Calculated properties

crystal, symmetry, case, theory, mean atomic volume [A^3/atom]
In2Al5P3As4, No. 160, -, SevenNet-0 (machine-learned potential), 23.9
MnNiAl, No. 129, -, LDA, 11.0
Pd2AlIn3, Pn-3m, -, r2SCAN, 20.8
Ba2SrRuSe6, No. 148, -, PBEsol, 27.8
Na2PbI4, Cmmm, +1.2% biaxial strain in the (001) plane, LDA, 35.7
ordered Mg0.5Zn0.5Se0.75Te0.25, No. 6, -, r2SCAN, 26.0
Mg3RhGa2, No. 71, -1% [100] uniaxial strain, PBEsol, 17.7
LaPtAs, No. 187, -, vdW-DF2, 25.0